| formula | symmetry | functional | result | observed |
|---|---|---|---|---|
| MnSe | P4/nmm | r²SCAN+rVV10 | ΔEf -0.88 eV atom⁻¹ | MnSe (cubic, Fm-3m): formation enthalpy -155.6 kJ/mol (298 K) |
| CaAuBi | P63mc | r²SCAN+rVV10 | ΔEf -0.76 eV atom⁻¹ | - |
| InAlSe2 | I4/mcm | HSE06 | calculated energy gap 0.12 eV | - |
| IrO3 | Pnma | a test of r²SCAN+rVV10's magnetic order (no splitting calculated) | average altermagnetic splitting ⟨ΔE⟩ from HSE06 0.000 eV | - |
| NiAs-type FeSb | P6_3/mmc | r2SCAN | magnetic moment per atom 0.00 Bohr magnetons per atom | - |
| Na2FeGeS4 | I-4 | HSE06 | calculated energy gap 2.80 eV | - |
| Fe3O4 | Imma | r²SCAN+U | ΔEf -1.63 eV atom⁻¹ | Fe3O4 (Fd-3m): formation enthalpy -1118.4 kJ/mol |
| Na2PdSe2 | Cmc2_1 | HSE06 | calculated energy gap 1.56 eV | - |